Computed values

LDA gives substitutional Sb on the Pt site in a sheet of HfSnPtS₆ (hafnium tin platinum sulfide) (1 of 4 replaced) (remark: doubtful: the moment doesn't fit the electron count, so bands are partly filled on this k-mesh) a net μ_spin per cell of 0.500 Bohr magnetons and a maximum spin magnetic moment on a single atom of 0.068 Bohr magnetons.

MS1 predicts that a neutral N vacancy (next to 3 Mg, 2 Ta and 1 Ti) in Mg₄Ta₃TiN₈ (magnesium tantalum titanium nitride) (space group R-3m) (32-atom supercell) has a DOS near E_F (about ±0.4 eV) of 0.266 states/eV per atom.

HSE06 predicts that La₂PbSnO₆ (lanthanum lead tin oxide) (space group R3) has a calculated largest energy gap near the Fermi level of 3.796 eV and a calculated energy of the lowest unoccupied state relative to the highest occupied state of 3.796 eV.

PBEsol gives I substituting for S (site 1 of 6) in Na2In2SiS6 (space group Cc) (1 in 24) a substitutional energy of 1.29 eV.

r2SCAN gives a (100) slab of intermetallic TaRuCu₂ (space group I4/mmm) (film 3.6 angstroms in thickness) a DOS near E_F (about ±0.2 eV) of 0.649 states/eV per atom.

r2SCAN gives Hg substituting for Zn (next to 2 Se and 2 Te) in Zn4SSe2Te (space group Amm2) (1 in 16) a unit-cell parameter a of 4.062 Å, a lattice parameter b of 8.138 Å, a lattice parameter c of 11.48 Å, an average bond length at the dopant site (4 nearest neighbors) of 2.664 Å and a volume change per atom of 1.638 %.

r2SCAN gives O substituting for N (site 2 of 4) in Sc6InN7 (space group I4/mmm) (14.3% O) a unit-cell parameter a of 3.186 Å, a lattice parameter c of 31.77 Å, an average bond length at the dopant site (6 nearest neighbors) of 2.273 Å and a volume change per atom of -0.447 %.

MACE-MPA-0 (machine-learned potential) gives LaAg4Al2 (space group I4/mmm) a C44 of 22.47 GPa, a Poisson's ratio (Hill) of 0.360, a v_L (polycrystal) of 3.851 km s⁻¹, a transverse wave speed c_T in a polycrystalline solid of 1.798 km s⁻¹ and a θ_D from the mean sound velocity of 223.3 K.

HSE06 predicts that a neutral Ge-on-Sn antisite defect (site 3 of 3) in ordered Sn₀.₇₅Ge₀.₂₅O₂ (space group Cm) (36-atom supercell) has a mean radial shift ⟨Δr⟩ of the defect's first neighbours (negative if inward) of -0.123 Å and a largest displacement magnitude among host-lattice atoms of 0.148 Å.

PBEsol gives the (010) surface of CaNb2O6 (space group C2/m) (7.6 Å film) an E_vac − E_CBM of 3.00 eV.

HSE06 gives Pt4Cu3 (space group I4/mmm) (remark: doubtful: it includes the strain energy of another functional's geometry) a formation energy of -0.14 eV per atom.

PBEsol gives substitutional Cl on the O site (3-fold site) in Mn₅O₈ (manganese oxide) (space group R-3m) (1 of 16 replaced) a unit-cell parameter a of 5.738 Å, a lattice parameter c of 14.35 Å, an average bond length at the dopant site (3 nearest neighbors) of 2.307 Å and a volume change per atom of 2.402 %.

PBEsol predicts that Ti₃PdNi₃P₄ (titanium palladium nickel phosphide) (space group Pm) has a cell volume per atom of 13.4 A^3/atom.

r2SCAN predicts that a (11-20) slab of Al₂In₂NP₃ (space group P3m1) (film 5.8 angstroms in thickness) has an ionization energy of 5.57 eV.

MACE-MPA-0 (machine-learned potential) predicts that BaLaAgS₃ (barium lanthanum silver sulfide) (space group P2₁/m) has a cell volume per atom of 25.8 A^3/atom.

PBEsol gives a neutral La-on-Ag antisite defect in La₄Ag₂O (lanthanum silver oxide) (space group I4/mmm) (35-atom supercell) a DOS near E_F (about ±0.4 eV) of 0.905 states/eV per atom.